DFT results

At the DFT-r2SCAN level, MoFe4Pt (space group F-43m, #216) shows a Fermi-level DOS including spin-orbit effects of 0.61 per eV per atom.

At the DFT-r2SCAN level, Na11Li5Ba14N6 (space group F-43m, #216) shows a calculated energy gap of 0.00 eV.

According to DFT-r2SCAN, Hf3Zr2 (space group Cmcm) has a Fermi-level DOS projected onto Hf 5d orbitals (per eV per Hf atom) of 0.58 and a Fermi-level DOS projected onto Zr 4d orbitals (per eV per Zr atom) of 0.63.

According to DFT-r2SCAN, TiRhPtZn (space group F-43m, #216) has an avg. Bader charge (Ti) of 1.59 e, an avg. Bader charge (Rh) of -0.74 e, an avg. Bader charge (Pt) of -1.28 e and an avg. Bader charge (Zn) of 0.43 e.

According to r2SCAN+U, Sr3LaV4O12 (space group I4/m, #87) has a La 5d orbital occupancy per atom of 1.1, an occupied La 5d band center relative to the Fermi level of -4.96 eV, a La 4f orbital occupancy per atom of 0.2, an occupied La 4f band center relative to the Fermi level of -3.75 eV, a V 3d orbital occupancy per atom of 3.0 and an occupied V 3d band center relative to the Fermi level of -4.18 eV.

According to DFT-r2SCAN, Hf4PtZn3 (space group Pmm2, #25) has a bulk modulus K of 136 GPa.

According to DFT-r2SCAN, La4Pt3Cu (space group Pm) has a distance between the nearest platinum and copper atoms of 2.77 Å and a distance between the nearest lanthanum and platinum atoms of 2.97 Å.

At the DFT-r2SCAN level, TiAsS (space group Immm, #71) shows a Ti 3d orbital occupancy per atom of 2.8, an occupied Ti 3d band center relative to the Fermi level of -2.52 eV, an As 4s orbital occupancy per atom of 1.6, an occupied As 4s band center relative to the Fermi level of -11.07 eV, an As 4p orbital occupancy per atom of 3.5 and an occupied As 4p band center relative to the Fermi level of -3.43 eV.